Computed values

(100)-oriented YIrSi₃ surface (I4mm, tetragonal), thickness t = 6.2 Å | HSE06 | calculated E_gap: 0.00 eV
Hf₅Te₄ (I4/m, tetragonal), W replacing Hf (13-fold site), 1 out of 15 | r2SCAN+rVV10+SOC (remark: doubtful: it includes the strain energy of another functional's geometry) | substitution energy E_sub: 2.12 eV
HfTi4Se8Te2 (P-3m1), neutral H interstitial, 45-atom cell | r2SCAN+D3(BJ) | largest displacement magnitude among host-lattice atoms: 0.241 Å
GeSi₅ (P2₁/m, monoclinic) | HSE06 | cell length a: 6.703 Å | unit-cell edge length b: 3.876 Å | c-axis length: 9.480 Å | calculated density: 2.873 g/cm³ | average nearest-neighbor distance ⟨dNN⟩: 2.360 Å | conventional unit-cell parameter β: 90.03 deg
Na₃Ba₃AsSb₂, (101̄0)-oriented film, slab thickness of about 7 Å, indexed in the ordered cell, Ba atoms nearest the surface replaced with Sr | PBEsol+D3 | ionization potential (IP): 2.67 eV
Cu2HgSnTe4 (I-42m) | HSEsol | calculated max. energy gap near EF: 0.452 eV | calculated energy gap between occupied and unoccupied states: 0.452 eV
W₂S₃Te, vanadium replacing W (next to 5 S and 1 Te) in a sheet, 1 out of 12 | r²SCAN | cell length a: 3.281 Å | unit-cell edge length b: 5.646 Å | separation of the outermost nuclei along the surface normal: 3.490 Å | average nearest-neighbor distance at the 6-coordinate dopant site: 2.437 Å | areal strain based on area per atom: 0.559 %
In₃Ga₅Sb₈ (P3m1, trigonal) | HISS | calculated max. energy gap near EF: 0.383 eV | calculated energy gap between occupied and unoccupied states: 0.383 eV